We ran r2SCAN+rVV10 on a surface Ti atom (bonded to 5 N, and to C of the adsorbate; 0.1 Å below the adsorbate-free surface's top heavy atom; one of 2 alike) beside intact adsorbed BMe3 on clean TiN(100) surface (adsorption density 0.86 nm⁻²) and found that its smallest bond length d(Ti–N) is 2.03 Å, its longest Ti–N bond is 2.17 Å and its titanium–carbon bond distance to the adsorbate is 2.64 Å.